Calculated properties

Q: What does r²SCAN+rVV10 give for the reaction Bi (adatom) + As (top layer) → Bi (top layer) + As (adatom) (incorporation of an adatom) on clean GaAs (110) facet (A = 1.35 nm² per surface cell)?
A: The Bader charge of Bi as an adatom is 0.15 e and the Bader charge of the Bi atom in the top layer is -0.13 e.

Q: What does r²SCAN+rVV10 give for substitutional bismuth on the sulfur site in galena (PbS)?
A: The bismuth Bader net charge at a total defect charge of -1 is -0.69 e.

Task: estimate the DFT-r2SCAN result for substitutional bismuth on the zinc site in cubic ordered ZnSe0.25S0.75 (P-43m, cubic) (alloy with an ordered atomic arrangement).
Answer: bismuth Bader net charge at a total defect charge of +1 1.27 e and bismuth Bader net charge at a total defect charge of -1 0.64 e

Q: What does DFT-r2SCAN give for substitutional bismuth on the indium site in InN?
A: The bismuth Bader net charge at a total defect charge of +2 is 1.86 e.